Computed values

Crystal; Symmetry; Theory; Permittivity at 633 nm (ε1); Permittivity at 633 nm (ε2)
In2 Mg1 Sn2; P4/mbm; r2SCAN; -28; 29
Y4As2PSe; P2/m; r2SCAN; 8.0; 5.0
Ni1 Rh3 Sc4; P4/mmm; r2SCAN; -5.1; 9.7
Ca4In3Ga; P4/mmm; r2SCAN; -12; 11
Fe1 Si1 U1; Pnma; r2SCAN; 0.88; 24
YZn2Ge2; Cmcm; r2SCAN; 3.8; 26
B1 Bi3 Ti5; P6_3/mcm; r2SCAN; 0.94; 23
Ag1 Ba1 O2; P4/mmm; r2SCAN; 0.01; 1.1
In5 Sc4 Sr1; P4/mmm; r2SCAN; -2.3; 20
Ru1 Si1 Zn2; P6_3/mmc; r2SCAN; 9.4; 14
In1 Pd1 Pt1; P2_1/m; r2SCAN; -6.3; 14
Ni5InSb; P4/mmm; r2SCAN; -12; 17
LiTl3Sb2Se6; C2/m; r²SCAN+rVV10; 16; 14
Ge3 Nb1 Pt4 Y2; P-4m2; r2SCAN; 8.2; 15
Ca3 Cu1 Ga3 Ge2; P-62m; r2SCAN; 8.4; 39
Au1 Ru1 Zn2; P4/mmm; r2SCAN; -4.9; 21
Hf2 Ru5 Si2 Ta1; P4/mbm; r2SCAN; 25; 23
Co1 P2 Ru1 Sc1; I-4m2; r2SCAN; 2.1; 17
Au1 Cu2 Ga1; Pmmn; r2SCAN; -12; 9.3
KAu3Si2; C2/m; r2SCAN; 7.1; 21
YMg2Si2; I4/mmm; r2SCAN; 2.0; 15
Ca3 Ru4 Sn4; I-43m; r2SCAN; -1.0; 14
TiV4Fe5; P4/mmm; r2SCAN; 3.2; 17
Cr1 Nb1; Pm-3m; r2SCAN; 14; 31
Al1 In5; I4/mcm; r2SCAN; -39; 21
Ta2CTe2; R-3m; r²SCAN+rVV10; 5.0; 10
In2 Mg1 Pt2; Pmmn; r2SCAN; -11; 9.2
Ag1 Ga1 Hf1; P-6m2; r2SCAN; 3.3; 19
As2 Sn3 Te6; P-3; r²SCAN+rVV10; 14; 20
Mg2 P1 Pd5; Pbam; r2SCAN; -4.7; 22
Er1 Pt1 Si1; Pnma; r2SCAN; 2.2; 14
Au6 Mg1 Zn5; Immm; r2SCAN; -14; 16